Simulation summary

BiSbSe3 in P2/m | M06-SX (remark: doubtful: it includes the strain energy of another functional's geometry) | mixing energy relative to Bi$_2$Se$_3$ and Sb$_2$Se$_3$ in the R-3m structure 0.611 meV per atom
monoclinic BiSb$_3$Se$_6$ in Pm | DFT-LDA (remark: doubtful: it includes the strain energy of another functional's geometry) | mixing energy relative to Bi$_2$Se$_3$ and Sb$_2$Se$_3$ in the R-3m structure 4.049 meV per atom